HSE gives RuNbAs (F-43m, #216) a V/N of 17.1 Å^3/atom.

HSE gives Al2ZnCu4Zr (P4/mmm, #123) a V/N of 14.4 Å^3/atom.

DD-r2SCANH gives CdN6 (C2, #5) (at 10 GPa) a calculated Eg of 3.54 eV.

GGA-PBEsol predicts that HgSrC2O6 (R-3, #148) has an elastic Debye temperature θD of 240.7 K.

OFR2 gives WYbF6 (Fm-3m, #225) a V/N of 17.7 Å^3/atom.

r²SCAN gives Sn3SbO4F3 (R3, #146) (remark: without LO-TO splitting) a top zone-centre optical mode of 757 cm-1.

r2SCAN+D3(BJ) gives ScSb2Se2S2Br (C2/m, #12) (+1% uniaxial strain along [010]) a calculated Eg of 1.48 eV.

PET-OMat-S (machine-learned potential) gives PdCoGe4 (R-3m, #166) (-1% biaxial strain in the (0001) plane) (remark: without LO-TO splitting) a top zone-centre optical mode of 240 cm-1.

r²SCAN gives AlCoMn2 (F-43m, #216) (+1% uniaxial strain along [001]) a largest local spin magnetic moment μ_spin of 3.664 μ_B, a strain energy Es of 0.143 meV per atom and a longitudinal stress in uniaxial tension (+) or compression (−) of 0.353 GPa.

r²SCAN gives ordered Cs0.5RbK0.5AuBi (Pm, #6) (remark: doubtful) an average high-frequency dielectric constant of 7.412 and a n∞ (orientational average) of 2.723.

r²SCAN gives Al6RhIrTi (P4mm, #99) a ρ_calc of 5.297 g/cm^3, a mean nearest-neighbor separation of 2.546 Å, an a-axis length of 4.281 Å, a cell length c of 8.638 Å and an average of the 10 shortest interatomic distances from the Rh site of 2.617 Å.

rSCAN predicts that RhPt3 (Pm-3m, #221) has a V/N of 14.9 Å^3/atom.

HSE gives Al4Ag3Zn5 (Cm, #8) a calculated Eg of 0.00 eV.

GGA-PBEsol predicts that In2CaTe4 (Cccm, #66) (remark: without LO-TO splitting) has a top zone-centre optical mode of 194 cm-1.

r²SCAN gives Mo2IrNi (Cmmm) a λ of 0.588 and a conduction-electron mean free path at 300 K of 5.467 nm.

TPSSh gives Ga2AlP2Sb (Cm, #8) a calculated Eg of 1.40 eV.

PBEsol+DMFT gives Al8Ag2RhTi (P422, #89) a calculated Eg of 0.00 eV.

HSE gives Na2HPS4 (Cm, #8) a formation energy of -0.72 eV atom⁻¹.

r²SCAN predicts that ZrMo2VSi4 (Pmm2) has a ρ_calc of 6.164 g/cm^3, a mean nearest-neighbor separation of 2.570 Å, an a-axis length of 3.163 Å, a lattice parameter b of 7.924 Å, a cell length c of 4.798 Å and an average of the 12 shortest interatomic distances from the Zr site of 2.853 Å.

HSE gives alpha-cristobalite SiO2 (P41212) (+1% biaxial strain in the (001) plane) an a-axis length of 5.127 Å, a cell length c of 7.131 Å, a ρ_calc of 2.129 g/cm^3, a mean nearest-neighbor separation of 1.608 Å, a shortest O–X distance (X in the first shell) of 1.608 Å and a maximum distance from O to its first-shell neighbors of 1.608 Å. When unstrained SiO2 (cristobalite, P41212) is measured, the density is 2.26 g/cm³ (X-ray density, phase in fly ash sintered at 1200 C, X-ray diffraction). When unstrained SiO2 (α-cristobalite, P41212) is measured, a = 4.969, c = 6.926 Å (303 K).

PET-OMat-S (machine-learned potential) predicts that GaAl2N3 (Cc) has a V/N of 11.0 Å^3/atom.

optB88-vdW gives YPdAs (P63mc) a V/N of 20.3 Å^3/atom.

r²SCAN gives Al5Mo (P-62m, #189) a mean density of states in a window of roughly ±0.2 eV centred on EF of 0.527 states/eV per atom, an intraband plasma frequency ωp (isotropic average) of 4.156 eV, an ab-plane unscreened plasma frequency of 3.663 eV, an intraband plasma frequency ωp (E ∥ c) of 4.997 eV, an orientationally averaged ρλ figure of merit of 13.65 10⁻¹⁶ Ω m² and a ρ0λ within the basal plane of 17.92 10⁻¹⁶ Ω m².

OFR2 gives GaRhLa2 (Amm2, #38) a mean density of states in a window of roughly ±0.2 eV centred on EF of 0.879 states/eV per atom and a mean carrier speed at the Fermi energy of 2.911 10⁵ m/s.